Computed values

We ran r2SCAN+D3(BJ) on Hf$_2$Sn$_2$S$_5$Se$_3$ (space group Pm) and found that its E$_f$ is -1.09 eV/atom. When Bi replacing Mo (site 3 of 4) in Mo$_4$S$_5$SeTe$_2$ (space group P3m1) (25% Bi-doped) is calculated with LDA (remark: doubtful), the net magnetic moment of the simulation cell (spin only) is 0.136 μ_B and the largest on-site spin moment is 0.037 μ_B. When a freestanding sheet of BiSbSeTe$_2$ is calculated with PBEsol (remark: doubtful), the EA is 4.94 eV. We ran rev-vdW-DF2 on a freestanding sheet of MnP$_2$SnS$_6$ (space group C2) (1-layer) and found that its hole effective mass (harmonic mean over directions) is 0.784 m0 and its largest on-site spin moment is 4.212 μ_B. We ran r2SCAN on the (010) facet of potassium palladium oxide K$_2$PdO$_2$ (space group Immm) (10.5 Å slab) (remark: doubtful: it includes the strain energy of another functional's geometry) and found that its surface formation energy is 0.63 J/m². We ran LDA on the (110) intermetallic CoAgAl$_2$ surface (space group P4/mmm) (6.0 Å slab) and found that its density of states within about 0.2 eV of the Fermi energy is 0.778 states/eV per atom. We ran SCAN on a neutral Zn vacancy in MgZnO2 (space group R-3m) (28-atom cell, from the pure elements) (remark: doubtful: it includes the strain energy of another functional's geometry) and found that its formation energy is 5.37 eV. When the (11$\bar{2}$0) InAlPAs surface (space group R3m) (8.1 Å slab) is calculated with PBE, the valence band maximum below the vacuum level is 5.20 eV.